Calculations on the point defect Al_Si (site 2 of 5) in Ge6Si5C (space group #6) (1 in 10) with DFT (PBEsol) yield an energy of substitution of 0.77 eV. Calculations on AgP2F12 (space group #2) with vdW-DF-cx yield a cell volume per atom of 12.3 A^3/atom. Calculations on La2GeBr2 (space group P-3m1) with rVV10 yield a calculated maximum bandgap in the neighbourhood of the Fermi energy of 0.331 eV and a calculated energy gap between occupied and unoccupied states of 0.331 eV. Calculations on the point defect Sb_Se (site 2 of 3) in CdZn5Se3Te3 (space group #8) (1 in 9) with r2SCAN+D3(BJ) yield a net spin magnetisation per cell of 0.970 Bohr magnetons and a largest atomic spin magnetic moment of 0.208 Bohr magnetons. With DFT (r2SCAN), we obtain for La2Cu3ZnAl4 (space group #115) a cell length a of 4.295 Å and a cell parameter along the c axis of 10.29 Å. With SCAN+rVV10, we obtain for Au substituting for Nb in 2H-NbS2 (space group P63/mmc) (1 in 8) (remark: doubtful: it includes the strain energy of another functional's geometry) an energy of substitution of 4.20 eV. With DFT (r2SCAN), we obtain for the point defect As_Bi in Cs2LiBi (space group #63) (1 in 8) a calculated maximum bandgap in the neighbourhood of the Fermi energy of 0.983 eV and a calculated energy gap between occupied and unoccupied states of 0.983 eV. Calculations on the (11-20) surface of V3WAl2C2 (space group P3m1) (7.3 Å film) with DFT (PBEsol) yield a DOS near EF (about ±0.2 eV) of 0.681 states/eV per atom. Calculations on Zr15C11NO3 (space group Cm) with hybrid DFT (HSE06) yield a DOS near EF (about ±0.4 eV) of 0.247 states/eV per atom. With DFT (PBEsol), we obtain for the point defect V_Fe^{×} in Nb2CrFe3 (space group #166) (24-atom cell, from the pure elements) (remark: doubtful: the cells may be in different spin or electronic states, so their differences needn't come from the stated change) a formation enthalpy of 2.46 eV. Calculations on a (100)-oriented film of PtPdZn4 (about 8 Å thick (on the ordered crystal's own axes), with Cd for the outermost Zn) with DFT (PBEsol) yield a ⟨dNN⟩ of 2.677 Å, a z_max − z_min of the atomic positions of 7.211 Å and a first-neighbor distance from a substitutional site to the film's host atoms of 2.816 Å. With DFT-LDA, we obtain for a neutral K-on-Cs antisite in CsKO (space group C2/m) (36-atom cell, from the pure elements) (remark: doubtful: it includes the strain energy of another functional's geometry) a formation enthalpy of -0.01 eV.